{"formula": "Ba3As2P", "sg": "P-62m", "xc": "phonons at Γ and the response to a field (r²SCAN+rVV10)", "static dielectric constant used in AMSET": 13.0, "effective PO phonon energy ħω_PO [meV]": 22}
{"formula": "β-KSiH3", "sg": "Pnma", "xc": "phonons at Γ and the response to a field (r²SCAN+rVV10)", "static dielectric constant used in AMSET": 6.5, "effective PO phonon energy ħω_PO [meV]": 30}
{"formula": "MgZn2S3", "sg": "Cmc21", "xc": "phonons at Γ and the response to a field (r²SCAN+rVV10)", "static dielectric constant used in AMSET": 7.6, "effective PO phonon energy ħω_PO [meV]": 46}
{"formula": "CdZn4Se5", "sg": "I-4", "case": "temperature: 900, bands: hse06, carriers: electrons, doping: 19", "xc": "phonons at Γ and the response to a field (r²SCAN+rVV10)", "static dielectric constant used in AMSET": 9.5, "effective PO phonon energy ħω_PO [meV]": 29}
{"formula": "hexagonal antiperovskite Ba3BiN", "xc": "phonons at Γ and the response to a field (r²SCAN)", "static dielectric constant used in AMSET": 34.5, "effective PO phonon energy ħω_PO [meV]": 21}
{"formula": "MgSnAsP", "sg": "I212121", "xc": "phonons at Γ and the response to a field (r²SCAN+rVV10)", "static dielectric constant used in AMSET": 11.3, "effective PO phonon energy ħω_PO [meV]": 37}
{"formula": "Ba4Bi2O", "sg": "I4mm", "case": "temperature: 600, bands: hse06, carriers: holes, doping: 19", "xc": "phonons at Γ and the response to a field (r²SCAN)", "static dielectric constant used in AMSET": 23.3, "effective PO phonon energy ħω_PO [meV]": 18}
{"formula": "TeSe", "sg": "P1", "xc": "phonons at Γ and the response to a field (r²SCAN+rVV10)", "static dielectric constant used in AMSET": 24.1, "effective PO phonon energy ħω_PO [meV]": 14}
{"formula": "Li4Ca3P4", "sg": "Immm", "xc": "phonons at Γ and the response to a field (r²SCAN)", "static dielectric constant used in AMSET": 18.0, "effective PO phonon energy ħω_PO [meV]": 35}
{"formula": "chalcopyrite CuAlS2", "sg": "I-42d", "xc": "phonons at Γ and the response to a field (r²SCAN)", "static dielectric constant used in AMSET": 7.9, "effective PO phonon energy ħω_PO [meV]": 54}
{"formula": "AgZn2InTe4", "sg": "I-4", "case": "temperature: 900, bands: hse06, carriers: electrons, doping: 19", "xc": "phonons at Γ and the response to a field (r²SCAN)", "static dielectric constant used in AMSET": 11.5, "effective PO phonon energy ħω_PO [meV]": 22}
{"formula": "Tl2SiSe3", "sg": "P-1", "xc": "phonons at Γ and the response to a field (r²SCAN+rVV10)", "static dielectric constant used in AMSET": 19.7, "effective PO phonon energy ħω_PO [meV]": 12}
{"formula": "Ga4SnSb2Te", "sg": "I-4", "case": "temperature: 600, bands: hse06, carriers: electrons, doping: 19", "xc": "phonons at Γ and the response to a field (r²SCAN+rVV10)", "static dielectric constant used in AMSET": 17.6, "effective PO phonon energy ħω_PO [meV]": 21}
{"formula": "GaAl2N3", "sg": "Cmc21", "case": "temperature: 600, bands: hse06, carriers: holes, doping: 19", "xc": "phonons at Γ and the response to a field (r²SCAN)", "static dielectric constant used in AMSET": 8.7, "effective PO phonon energy ħω_PO [meV]": 102}
{"formula": "Ba3ZnO4", "sg": "R-3c", "xc": "phonons at Γ and the response to a field (r²SCAN+rVV10)", "static dielectric constant used in AMSET": 20.7, "effective PO phonon energy ħω_PO [meV]": 47}
{"formula": "PbSb2Te4", "sg": "R-3m", "case": "temperature: 600, bands: hse06, carriers: holes, doping: 19", "xc": "phonons at Γ and the response to a field (r²SCAN+rVV10)", "static dielectric constant used in AMSET": 156.3, "effective PO phonon energy ħω_PO [meV]": 17}
{"formula": "Sr4TiN4", "sg": "P-1", "xc": "phonons at Γ and the response to a field (r²SCAN+rVV10)", "static dielectric constant used in AMSET": 17.9, "effective PO phonon energy ħω_PO [meV]": 48}
{"formula": "Mg2HgTe3", "sg": "Imm2", "case": "temperature: 600, bands: hse06, carriers: electrons, doping: 19", "xc": "phonons at Γ and the response to a field (r²SCAN+rVV10)", "static dielectric constant used in AMSET": 10.6, "effective PO phonon energy ħω_PO [meV]": 16}
{"formula": "ZnAl2GeN4", "sg": "I-42m", "xc": "phonons at Γ and the response to a field (r²SCAN)", "static dielectric constant used in AMSET": 8.8, "effective PO phonon energy ħω_PO [meV]": 94}
{"formula": "Mg3CdTe4", "sg": "P-43m", "xc": "phonons at Γ and the response to a field (r²SCAN+rVV10)", "static dielectric constant used in AMSET": 7.9, "effective PO phonon energy ħω_PO [meV]": 28}
{"formula": "Ag2GaBSe4", "sg": "I-4", "case": "temperature: 600, bands: hse06, carriers: holes, doping: 19", "xc": "phonons at Γ and the response to a field (r²SCAN)", "static dielectric constant used in AMSET": 10.7, "effective PO phonon energy ħω_PO [meV]": 22}
{"formula": "Bi2AsS2", "sg": "C2/m", "case": "temperature: 600, carriers: electrons, doping: 19", "xc": "phonons at Γ and the response to a field (r²SCAN+rVV10)", "static dielectric constant used in AMSET": 41.3, "effective PO phonon energy ħω_PO [meV]": 22}
{"formula": "Cu2ZnSiTe4", "sg": "I-4", "case": "temperature: 600, bands: hse06, carriers: electrons, doping: 19", "xc": "phonons at Γ and the response to a field (r²SCAN+rVV10)", "static dielectric constant used in AMSET": 12.4, "effective PO phonon energy ħω_PO [meV]": 26}
{"formula": "BeSiSb2", "sg": "I-42d", "xc": "phonons at Γ and the response to a field (r²SCAN+rVV10)", "static dielectric constant used in AMSET": 12.4, "effective PO phonon energy ħω_PO [meV]": 27}
{"formula": "chalcopyrite BeGeP2", "xc": "phonons at Γ and the response to a field (r²SCAN)", "static dielectric constant used in AMSET": 10.7, "effective PO phonon energy ħω_PO [meV]": 47}
{"formula": "MgCdZn2Te4", "sg": "I-4", "case": "temperature: 900, bands: hse06, carriers: holes, doping: 19", "xc": "phonons at Γ and the response to a field (r²SCAN)", "static dielectric constant used in AMSET": 9.7, "effective PO phonon energy ħω_PO [meV]": 24}
{"formula": "NaCuSe2", "sg": "Pnnm", "case": "temperature: 600, bands: hse06, carriers: holes, doping: 19", "xc": "phonons at Γ and the response to a field (r²SCAN+rVV10)", "static dielectric constant used in AMSET": 13.8, "effective PO phonon energy ħω_PO [meV]": 25}
{"formula": "Mg2NbN3", "sg": "P21/c", "case": "temperature: 600, bands: hse06, carriers: holes, doping: 19", "xc": "phonons at Γ and the response to a field (r²SCAN)", "static dielectric constant used in AMSET": 39.2, "effective PO phonon energy ħω_PO [meV]": 79}
{"formula": "SrTa8O14", "sg": "Pbam", "xc": "phonons at Γ and the response to a field (r²SCAN)", "static dielectric constant used in AMSET": 29.2, "effective PO phonon energy ħω_PO [meV]": 47}
{"formula": "Y2TeSe2", "sg": "Immm", "case": "temperature: 600, carriers: holes, doping: 19", "xc": "phonons at Γ and the response to a field (r²SCAN+rVV10)", "static dielectric constant used in AMSET": 14.4, "effective PO phonon energy ħω_PO [meV]": 26}
{"formula": "Ga2AlN3", "sg": "Imm2", "xc": "phonons at Γ and the response to a field (r²SCAN)", "static dielectric constant used in AMSET": 9.2, "effective PO phonon energy ħω_PO [meV]": 95}
{"formula": "Zn2SnGeP4", "sg": "I-4", "xc": "phonons at Γ and the response to a field (r²SCAN)", "static dielectric constant used in AMSET": 12.6, "effective PO phonon energy ħω_PO [meV]": 42}